Calculations on the (101̄0) surface of Ni₆BP₂ [P6̄2m, #189] (sites: 1) with RPA, on RPBE's structures yield an adsorption energy of H₂O in the random phase approximation of -0.48 eV.
Calculations on the (0001) surface of CoIr4 [P63/mmc] (sites: 1) with RPA, on RPBE's structures yield an adsorption energy of H₂O in the random phase approximation of -0.04 eV, an adsorption energy of NH₃ in the random phase approximation of -0.82 eV and an E_ads(H₂O) − E_ads(NH₃) (RPA) of 0.78 eV.
With the study of adsorption in the RPA (on RPBE's orbitals and r2SCAN's structures), we obtain for the (110) surface of chalcopyrite lithium gallium telluride [I4̄2d, #122] (sites: 1) an adsorption energy of H₂O in the random phase approximation of -0.93 eV.